Computed values

Zr$_{3}$GeO$_{8}$ in P$\bar{4}$3m was studied in AK13, where its calculated bandgap equals 4.66 eV.

Within r²SCAN, Rb$_{2}$YGaBr$_{6}$ in R$\bar{3}$ (remark: doubtful) is found to have an effective mass of electrons of 0.85 m_0.

Within PET-OMAD-S (machine-learned potential), Ba$_{5}$P$_{4}$ in Cmce is found to have a formation energy per atom of -1.03 eV/atom.

MgZn$_{5}$CdO$_{7}$ in Cm was studied in HSE06, where its calculated bandgap equals 2.32 eV.

Within r²SCAN, TaV$_{2}$N$_{3}$ in R32 (lattice fixed to that of TaW$_{2}$N$_{3}$) is found to have a calculated bandgap of 0.00 eV.

Within PBEsol, LaYTl$_{2}$S$_{4}$ in P2/m (+2.4% isotropic strain within the (001) plane) (remark: without LO-TO splitting) is found to have a top zone-centre optical mode of 254 cm-1.

Within TPSS, PdNiCuAl in I$\bar{4}$m2 is found to have a formation energy per atom of -0.48 eV/atom.

MgZn$_{2}$S$_{2}$Se in I$\bar{4}$m2 was studied in PET-MAD-S 1.6 (machine-learned potential), where its single-crystal elastic constant C44 equals 38.41 GPa, its polycrystalline Poisson's ratio ν (Hill average) equals 0.311, its aggregate compressional wave velocity V$_{P}$ equals 5.175 km s⁻¹, its v$_{t}$ (polycrystal) equals 2.708 km s⁻¹ and its Debye temperature (elastic) equals 323.7 K.

Within DD-r2SCANH, GaPbIO6 in P312 is found to have a calculated smallest direct gap of 4.424 eV.

Within PET-OMAD-S (machine-learned potential), InAl$_{4}$Sb$_{5}$ in Imm2 is found to have a minimum optical phonon frequency ω$_{min}$ at the Γ point (imaginary modes negative) of 41.11 cm-1.

Within GFN1-xTB (tight binding), rock-salt InN in Fm-3m (-1.5% uniaxial strain along [110]) is found to have an energy relative to the unstrained structure of 1.471 meV atom⁻¹ and a stress along the uniaxial loading direction (positive for tension) of -2.370 GPa.

Within N12, Na$_{4}$SeS in P4/mmm is found to have an excess enthalpy over a mechanical mixture of Fm$\bar{3}$m Na$_{2}$Se and Fm$\bar{3}$m Na$_{2}$S of 4.465 meV atom⁻¹.